Hf3AuN in Pm-3m, neutral Au-on-Hf antisite, 40-atom cell, from the pure elements / DFT (r2SCAN) / formation energy E_f 2.51 eV
HfS₆Se₂Sn₃ in #156, neutral S-on-Sn antisite defect (SSn) (site 3 of 3), vs. pure elements, 36 atoms/cell / r2SCAN+rVV10 (remark: doubtful: it includes the strain energy of another functional's geometry) / formation energy E_f 3.45 eV
ordered Ga₀.₆Al₀.₄P₀.₄Sb₀.₆ in #160, neutral Sb-on-Ga antisite defect (SbGa) (next to 1 P and 3 Sb), vs. pure elements, 30 atoms/cell / DFT-LDA (remark: doubtful: it includes the strain energy of another functional's geometry) / formation energy E_f 1.94 eV
Al₅InN₅P in #8, neutral vacant N site (VN) (site 2 of 5), vs. pure elements, 36 atoms/cell / DFT (PBEsol) / formation energy E_f 4.47 eV
AuPt₃Zn₂ in #123, neutral vacant Pt site (VPt) (next to 4 Pt and 8 Zn), vs. pure elements, 24 atoms/cell / DFT (PBEsol) / formation energy E_f 1.23 eV
BiSb5Se6Te3 in P1, neutral Se vacancy (site 6 of 6), 30-atom cell, from the pure elements / optPBE-vdW (remark: doubtful: it includes the strain energy of another functional's geometry) / formation energy E_f 1.44 eV
NiPd₂Sc₃Sn₃ in #189, neutral Sc interstitial (Scᵢ), vs. pure elements, 27 atoms/cell / BEEF-vdW (remark: doubtful: it includes the strain energy of another functional's geometry) / formation energy E_f 3.66 eV
AlPd₆Y in #123, neutral Y-on-Pd antisite defect (YPd) (next to 8 Pd and 4 Y), vs. pure elements, 32 atoms/cell / hybrid DFT (HSE06) (remark: doubtful: it includes the strain energy of another functional's geometry) / formation energy E_f 0.69 eV
MgSc2Pd3 in P4/mmm, neutral Pd vacancy (next to 4 Mg, 6 Pd and 4 Sc), 24-atom cell, from the pure elements / optB86b-vdW (remark: doubtful: it includes the strain energy of another functional's geometry) / formation energy E_f 2.05 eV
Nb₆Sn₆Sr in #191, neutral Nb-on-Sn antisite defect (NbSn) (site 3 of 3), vs. pure elements, 26 atoms/cell / r2SCAN-L (remark: doubtful: it includes the strain energy of another functional's geometry) / formation energy E_f 1.96 eV
Ge₂PbSr₂ in #65, neutral O interstitial (Oᵢ), vs. pure elements, 30 atoms/cell / DFT (r2SCAN) / formation energy E_f -3.05 eV
ordered BaIn₃.₅Al₀.₅ in #115, neutral vacant Ba site (VBa), vs. pure elements, 30 atoms/cell / MACE-MPA-0 (machine-learned potential) / formation energy E_f 2.60 eV
C₂InSeZr₄ in #187, neutral In-on-Se antisite defect (InSe), vs. pure elements, 32 atoms/cell / DFT-LDA (remark: doubtful: it includes the strain energy of another functional's geometry) / formation energy E_f 3.58 eV
Ca₃CuIn₃Si₂ in #157, neutral O interstitial (Oᵢ), vs. pure elements, 27 atoms/cell / DFT (r2SCAN) / formation energy E_f -3.62 eV
RuSb₃Zr₅ in #193, neutral Ru-on-Zr antisite defect (RuZr) (7-fold site), vs. pure elements, 36 atoms/cell / optB88-vdW (remark: doubtful: it includes the strain energy of another functional's geometry) / formation energy E_f 1.33 eV
ordered Hf₁.₅Ti₀.₅Pd in #99, neutral vacant Pd site (VPd) (8-fold site), vs. pure elements, 24 atoms/cell / hybrid DFT (HSE06) (remark: doubtful: it includes the strain energy of another functional's geometry) / formation energy E_f 2.67 eV
GaIr₂Zn in #123, neutral O interstitial (Oᵢ), vs. pure elements, 32 atoms/cell / MACE-MPA-0 (machine-learned potential) / formation energy E_f 1.61 eV
Y4Cu2ZnGa in R-3m, neutral Zn-on-Y antisite (next to 4 Cu, 3 Ga and 1 Zn), 32-atom cell, from the pure elements / DFT (r2SCAN) / formation energy E_f 1.12 eV
ordered ZnS₀.₁Te₀.₉ in #1, neutral vacant Te site (VTe) (site 6 of 9), vs. pure elements, 40 atoms/cell / DFT (r2SCAN) / formation energy E_f 3.25 eV
ZrCo3Si2 in P6/mmm, neutral Co-on-Zr antisite, 36-atom cell, from the pure elements / DFT (r2SCAN) / formation energy E_f 3.65 eV
ordered Ge₃.₅Si₂.₅C in #160, neutral C interstitial (Cᵢ), vs. pure elements, 42 atoms/cell / SevenNet-l3i5 (machine-learned potential) / formation energy E_f 0.48 eV
KLiZnTe2 in I-4m2, neutral Li interstitial, 25-atom cell, from the pure elements / DFT (PBEsol) / formation energy E_f 0.85 eV
Al₃Nb₁₂Sn in #47, neutral vacant Nb site (VNb) (site 2 of 5), vs. pure elements, 32 atoms/cell / optPBE-vdW (remark: doubtful: it includes the strain energy of another functional's geometry) / formation energy E_f 1.80 eV
ordered Mg₀.₂₅Zn₀.₇₅S₀.₇₅Te₀.₂₅ in #6, neutral vacant S site (VS) (site 3 of 3), vs. pure elements, 32 atoms/cell / r2SCAN+D4 / formation energy E_f 4.18 eV